HfGa2-type TiAl2 ((001) plane strained biaxially by -1.5%) was studied in DFT (r2SCAN), where its calculated electronic band gap equals 0.0 eV.
Within DFT (LDA), SnPt2S3Se3 (space group P3m1, No. 156) is found to have a CBM effective mass of 0.45 m_0.
Within DD-RSH-CAM, MoSe2 (space group P-6m2) (at 1 GPa) is found to have an absorption edge at α = 10 μm⁻¹ of 2.161 eV, a reflectance at 589 nm of 39.20 %, a refractive index at a wavelength of 589 nm of 4.321, an extinction coefficient k at 589 nm of 0.337, a refractive index at a wavelength of 193 nm of 1.865 and an extinction coefficient k at 193 nm of 2.457. In experiments on MoSe2 (2H, P63/mmc) at ambient pressure, the refractive index is 4.83 (at 750 nm, Kramers-Kronig reflectivity).
C12H16Cl2CuN4O2 (space group P-1) was studied in optPBE-vdW, where its highest spin moment of any atom equals 0.516 μ_B.
Within hybrid DFT (HSE06), MgPb3Se2Te2 (space group R3m, No. 160) is found to have an average volume per atom of 30 Å3/atom.
Nb3MoAs6 (space group Cm, No. 8) (under an applied pressure of 6 GPa) was studied in hybrid DFT (HSE06), where its calculated electronic band gap equals 0.0 eV.
Within DFT-PBEsol, B2 CoGa (space group Pm-3m) (+0.75% biaxial strain in the (111) plane) is found to have a DOS within ~0.2 eV of EF of 0.709 states/eV per atom, a Fermi velocity averaged over the Fermi surface of 2.610 10⁵ m/s, a total energy per atom referenced to zero strain of 1.129 meV atom⁻¹ and a mean biaxial stress (tension positive) of 2.951 GPa.
Within DFT-PBEsol, Au2TaSe (space group R-3m, No. 166) (remark: without LO-TO splitting) is found to have a top zone-centre optical mode of 152 cm^-1.
Within DFT-PBEsol, HP-clinoenstatite MgSiO3 ((100) plane strained biaxially by +1%) is found to have a median optical excitation energy of 12.09 eV, a total energy per atom referenced to zero strain of 1.233 meV atom⁻¹ and a mean biaxial stress (tension positive) of 2.225 GPa.
Within DFT (r2SCAN), Y5ScSb6 (space group C2/m, No. 12) ((001) plane strained biaxially by -0.75%) is found to have a DOS within ~0.4 eV of EF of 0.129 states/eV per atom, a total energy per atom referenced to zero strain of 1.128 meV atom⁻¹ and a mean biaxial stress (tension positive) of -0.816 GPa.
Within DFT-PBEsol, CrRh4CoAl2 (space group P4/mmm, No. 123) is found to have a formation energy of -0.5 eV/atom.
Mn6Te5S (space group R3) (+1.6% uniaxial strain along [11-20]) was studied in r2SCAN+rVV10, where its highest spin moment of any atom equals 4.440 μ_B.
Li3AsS3Te (space group R3m, No. 160) was studied in DFT (LDA), where its mh* (harmonic average over directions) equals 1.553 m_0.
LiRuO3 (space group R3c, No. 161) was studied in DFT-PBEsol, where its average volume per atom equals 9 Å3/atom.
Cd3Se2Te (space group P3m1) was studied in hybrid DFT (HSE06), where its calculated electronic band gap equals 1.0 eV.
RbLiSe (space group P4/nmm, No. 129) ([100] axis strained uniaxially by +1.2%) was studied in DFT-PBEsol (remark: without LO-TO splitting), where its top zone-centre optical mode equals 354 cm^-1.